Computed values

| crystal | system | functional | remark | result |
|---|---|---|---|---|
| tetragonal ZrO2:Ge (P42/nmc, Ge at 6.25% of cations) | coherent with the (111) plane of the polar phase at 0% biaxial strain, in its own most stable orientation, one SQS supercell (Zr30Ge2O64) | r²SCAN+rVV10 | - | effective coordination of Ge atoms 4.0; average bond length of Ge 1.800 angstrom; effective coordination of Zr atoms 6.5; average bond length of Zr 2.143 angstrom; effective coordination of O atoms 3.0; average bond length of O 2.102 angstrom |
| SiH2OH adsorbed on Mo/Si-terminated tetragonal MoSi2(110) | - | optB88-vdW//rev-vdW-DF2 | the same calculation in rev-vdW-DF2 missed its lab check | formation energy E_f with respect to gaseous H2O, SiH4 and H2 -1.80 eV |